* PaRb₂Sc₂Te₆ in C2/m: r2SCAN+rVV10 shifted to the HSE06 gap calculated absorption onset relative to the band gap 0.38 eV, E_onset (direct absorption, α = 10/μm) 3.44 eV, coefficient of direct absorption for 589 nm light 1.7 per μm, ideal solar conversion efficiency of a 0.5 micron thick PV cell without phonon-assisted absorption 11.9 %
* RbCuMnTe2 in I-4m2: r2SCAN+rVV10 shifted to the HSE06 gap calculated absorption onset relative to the band gap 0.17 eV, E_onset (direct absorption, α = 10/μm) 3.00 eV, coefficient of direct absorption for 589 nm light 0.00 per μm, ideal solar conversion efficiency of a 0.5 micron thick PV cell without phonon-assisted absorption 9.3 %
* Ca₃Fe₂N₄ in Imm2: r2SCAN shifted to the HSE06 gap calculated absorption onset relative to the band gap 0.12 eV, E_onset (direct absorption, α = 10/μm) 2.51 eV, coefficient of direct absorption for 589 nm light 0.00 per μm, ideal solar conversion efficiency of a 0.5 micron thick PV cell without phonon-assisted absorption 17.4 %
* Bi₂K₃S₆Tl in C2/m: r2SCAN+rVV10 shifted to the HSE06 gap calculated absorption onset relative to the band gap 0.29 eV, E_onset (direct absorption, α = 10/μm) 2.36 eV, coefficient of direct absorption for 589 nm light 0.035 per μm, ideal solar conversion efficiency of a 0.5 micron thick PV cell without phonon-assisted absorption 15.9 %
* CsLiPuSe₃ in Cmcm: r2SCAN+rVV10 shifted to the HSE06 gap calculated absorption onset relative to the band gap 0.55 eV, E_onset (direct absorption, α = 10/μm) 1.70 eV, coefficient of direct absorption for 589 nm light 23 per μm, ideal solar conversion efficiency of a 0.5 micron thick PV cell without phonon-assisted absorption 17.8 %
* AgCdInSe3 in Cm: r2SCAN+rVV10 shifted to the HSE06 gap calculated absorption onset relative to the band gap 0.03 eV, E_onset (direct absorption, α = 10/μm) 2.54 eV, coefficient of direct absorption for 589 nm light 8.2 per μm, ideal solar conversion efficiency of a 0.5 micron thick PV cell without phonon-assisted absorption 22.7 %
* MnNpO₆Sr₂ in P2₁/c: r2SCAN+U shifted to the HSE06 gap calculated absorption onset relative to the band gap 0.14 eV, E_onset (direct absorption, α = 10/μm) 2.54 eV, coefficient of direct absorption for 589 nm light 0.00 per μm, ideal solar conversion efficiency of a 0.5 micron thick PV cell without phonon-assisted absorption 13.8 %
* C₂₂H₄₀N₄ in P-1: r2SCAN+rVV10 shifted to the HSE06 gap calculated absorption onset relative to the band gap 0.02 eV, E_onset (direct absorption, α = 10/μm) 3.06 eV, coefficient of direct absorption for 589 nm light 0.00 per μm, ideal solar conversion efficiency of a 0.5 micron thick PV cell without phonon-assisted absorption 5.9 %
* Ir₄La₉O₂₄Rb in I4/m: r2SCAN shifted to the HSE06 gap calculated absorption onset relative to the band gap 0.16 eV, E_onset (direct absorption, α = 10/μm) 1.59 eV, coefficient of direct absorption for 589 nm light 4.1 per μm, ideal solar conversion efficiency of a 0.5 micron thick PV cell without phonon-assisted absorption 26.9 %
* CuFeV4O12 in C2: r2SCAN+U shifted to the HSE06 gap calculated absorption onset relative to the band gap 0.03 eV, E_onset (direct absorption, α = 10/μm) 1.55 eV, coefficient of direct absorption for 589 nm light 19 per μm, ideal solar conversion efficiency of a 0.5 micron thick PV cell without phonon-assisted absorption 32.1 %
* AsCuO₄ in C2/m: r2SCAN+rVV10 shifted to the HSE06 gap calculated absorption onset relative to the band gap 0.44 eV, E_onset (direct absorption, α = 10/μm) 2.72 eV, coefficient of direct absorption for 589 nm light 0.00 per μm, ideal solar conversion efficiency of a 0.5 micron thick PV cell without phonon-assisted absorption 8.7 %
* F₉Ni₂Pb in C2: r2SCAN+U shifted to the HSE06 gap calculated absorption onset relative to the band gap 0.00 eV, E_onset (direct absorption, α = 10/μm) 1.36 eV, coefficient of direct absorption for 589 nm light 9.8 per μm, ideal solar conversion efficiency of a 0.5 micron thick PV cell without phonon-assisted absorption 33.7 %
* Se₄SnTl₂Zn in I-42m: r2SCAN+rVV10 shifted to the HSE06 gap calculated absorption onset relative to the band gap 1.10 eV, E_onset (direct absorption, α = 10/μm) 2.47 eV, coefficient of direct absorption for 589 nm light 1.9 per μm, ideal solar conversion efficiency of a 0.5 micron thick PV cell without phonon-assisted absorption 9.4 %
* Tl3ScPu2Se6 in C2/m: r2SCAN+rVV10 shifted to the HSE06 gap calculated absorption onset relative to the band gap 0.07 eV, E_onset (direct absorption, α = 10/μm) 2.85 eV, coefficient of direct absorption for 589 nm light 2.6 per μm, ideal solar conversion efficiency of a 0.5 micron thick PV cell without phonon-assisted absorption 21.8 %
* Ag₂KS₃Sb in P-1: r2SCAN shifted to the HSE06 gap calculated absorption onset relative to the band gap 0.14 eV, E_onset (direct absorption, α = 10/μm) 2.97 eV, coefficient of direct absorption for 589 nm light 0.00 per μm, ideal solar conversion efficiency of a 0.5 micron thick PV cell without phonon-assisted absorption 8.5 %
* PbNi2GeO6 in R3: r2SCAN+U shifted to the HSE06 gap calculated absorption onset relative to the band gap 0.29 eV, E_onset (direct absorption, α = 10/μm) 2.93 eV, coefficient of direct absorption for 589 nm light 1.8 per μm, ideal solar conversion efficiency of a 0.5 micron thick PV cell without phonon-assisted absorption 21.5 %